First-principles data

Ca2Cu2Sn (space group Immm) by DFT (r2SCAN) -> width of hyperbolic range 0.00 eV, mean interband ε2 from 800 to 2500 nm 26
Na2MgCrH6 (space group P4/mmm) by DFT (r2SCAN) -> width of hyperbolic range 1.44 eV, mean interband ε2 from 800 to 2500 nm 1.4
Ru2NiSi (space group P4/mmm) by DFT (r2SCAN) -> width of hyperbolic range 0.00 eV, mean interband ε2 from 800 to 2500 nm 45
La4As3Se (space group I4/mmm) by r2SCAN+rVV10 -> width of hyperbolic range 0.00 eV, mean interband ε2 from 800 to 2500 nm 0.71
SrCoNi (space group Imma) by DFT (r2SCAN) -> width of hyperbolic range 0.00 eV, mean interband ε2 from 800 to 2500 nm 33
Sr3Ag3In8 (space group Immm) by DFT (r2SCAN) -> width of hyperbolic range 0.00 eV, mean interband ε2 from 800 to 2500 nm 38
PrNiC2 (space group Amm2) by DFT (r2SCAN) -> width of hyperbolic range 0.36 eV, mean interband ε2 from 800 to 2500 nm 6.7
AgNb3S6 (space group P63/mcm) by DFT (r2SCAN) -> width of hyperbolic range 0.57 eV, mean interband ε2 from 800 to 2500 nm 2.7
NaCdIn2 (space group Cmcm) by DFT (r2SCAN) -> width of hyperbolic range 0.00 eV, mean interband ε2 from 800 to 2500 nm 41
Ba2IrInN (space group P4/mmm) by r2SCAN+rVV10 -> width of hyperbolic range 0.00 eV, mean interband ε2 from 800 to 2500 nm 36
Sc5TiCu6 (space group Immm) by DFT (r2SCAN) -> width of hyperbolic range 0.00 eV, mean interband ε2 from 800 to 2500 nm 31
PdAu2Zn7 (space group P3m1) by DFT (r2SCAN) -> width of hyperbolic range 0.00 eV, mean interband ε2 from 800 to 2500 nm 53
Sc5Mg2Ag2Zn (space group P4/mbm) by DFT (r2SCAN) -> width of hyperbolic range 0.00 eV, mean interband ε2 from 800 to 2500 nm 37
Ba2CaPt4Sn3 (space group P-4m2) by DFT (r2SCAN) -> width of hyperbolic range 0.00 eV, mean interband ε2 from 800 to 2500 nm 30
Y3Au2Cd3 (space group P-62m) by DFT (r2SCAN) -> width of hyperbolic range 0.00 eV, mean interband ε2 from 800 to 2500 nm 31
YMg2P2 (space group P-3m1) by DFT (r2SCAN) -> width of hyperbolic range 0.98 eV, mean interband ε2 from 800 to 2500 nm 3.5
Mg2Pd3Cu (space group P-3m1) by DFT (r2SCAN) -> width of hyperbolic range 0.00 eV, mean interband ε2 from 800 to 2500 nm 37
Ca2MgPt4Ge3 (space group P-4m2) by DFT (r2SCAN) -> width of hyperbolic range 0.00 eV, mean interband ε2 from 800 to 2500 nm 36
Ti4ZnSnN2 (space group P-6m2) by DFT (r2SCAN) -> width of hyperbolic range 0.00 eV, mean interband ε2 from 800 to 2500 nm 41
Sc6Rh5Pd (space group Immm) by DFT (r2SCAN) -> width of hyperbolic range 0.00 eV, mean interband ε2 from 800 to 2500 nm 30
La2PtCuGe2 (space group P-6m2) by DFT (r2SCAN) -> width of hyperbolic range 0.00 eV, mean interband ε2 from 800 to 2500 nm 35
Zn2Ga6Sn (space group P4/mmm) by DFT (r2SCAN) -> width of hyperbolic range 0.00 eV, mean interband ε2 from 800 to 2500 nm 86
AgTe2 (space group P63/mmc) by r2SCAN+rVV10 -> width of hyperbolic range 0.03 eV, mean interband ε2 from 800 to 2500 nm 13
MgAg2Al (space group P4/mmm) by DFT (r2SCAN) -> width of hyperbolic range 0.00 eV, mean interband ε2 from 800 to 2500 nm 17
La8NiRh2C (space group P2/m) by DFT (r2SCAN) -> width of hyperbolic range 0.00 eV, mean interband ε2 from 800 to 2500 nm 35
Li8BaAg4 (space group I4/mmm) by DFT (r2SCAN) -> width of hyperbolic range 0.00 eV, mean interband ε2 from 800 to 2500 nm 42
Pd5Pt2Cu (space group I4/mmm) by DFT (r2SCAN) -> width of hyperbolic range 0.00 eV, mean interband ε2 from 800 to 2500 nm 58
Y6Cu5Au (space group Cmmm) by DFT (r2SCAN) -> width of hyperbolic range 0.00 eV, mean interband ε2 from 800 to 2500 nm 31
CaAgAu (space group Imm2) by DFT (r2SCAN) -> width of hyperbolic range 0.00 eV, mean interband ε2 from 800 to 2500 nm 22
NbNi15Ge4 (space group P4/mmm) by DFT (r2SCAN) -> width of hyperbolic range 0.00 eV, mean interband ε2 from 800 to 2500 nm 56
La2Cu4GaAl3 (space group P-4m2) by DFT (r2SCAN) -> width of hyperbolic range 0.00 eV, mean interband ε2 from 800 to 2500 nm 32
RhInSn2 (space group Cmcm) by DFT (r2SCAN) -> width of hyperbolic range 0.00 eV, mean interband ε2 from 800 to 2500 nm 38